Computed values

compound & space group & case & method & remark & calculated VBM–CBM gap [eV] & experiment \\
\hline
V$_6$Zn$_2$N & No. 123 & - & rSCAN & - & 0.00 & - \\
La3TeO3 & R-3 & - & DFT (r2SCAN) & doubtful: the gap is so narrow that the bands may be crossed or inverted & 0.02 & - \\
In$_2$Ga$_4$Te$_5$Se & No. 8 & - & r2SCAN0 & - & 2.35 & - \\
ScZrBi & No. 129 & - & hybrid DFT (HSE06) & - & 0.00 & - \\
BiAs$_3$Se$_6$ & No. 11 & -1.5% (001) biaxial strain & GW (G0W0@r2SCAN) & - & 0.96 & - \\
TaCoNiGa & No. 216 & fixed TaCoNiAl cell & DFT-PBEsol & - & 0.00 & - \\
Cd2AsN3 & Cmc21 & - & hybrid DFT (HSE06) & - & 1.61 & - \\
B-Ta$_2$O$_5$ & No. 15 & +2.25% axial strain along [100] at fixed cross-section & GLLB-SC & - & 5.39 & unstrained Ta2O5 (phase not stated): band gap 4.2 eV (300 K) \\
Lu2C2N4O & C2/c & -1% biaxial strain in the (001) plane & hybrid DFT (HSE06) & - & 4.93 & - \\
SrNiO$_3$ & No. 186 & -0.75% (11$\bar{2}$0) biaxial strain & SCAN0 & - & 4.09 & - \\
CaBeAsH & P3m1 & - & HSEsol & - & 1.81 & - \\
AlNbO$_4$ & No. 18 & - & hybrid DFT (HSE06) & - & 3.79 & - \\
LuAlH$_6$ & No. 166 & under an applied pressure of 2 GPa & hybrid DFT (HSE06) & - & 3.03 & - \\
SbSeO & I4/mmm & - & hybrid DFT (HSE06) & - & 0.55 & - \\
NbV$_5$ & No. 164 & uniaxial strain ε = +1% along [0001] & HLE17 & - & 0.00 & - \\
VCr$_5$ & No. 65 & - & rev-vdW-DF2 & - & 0.00 & - \\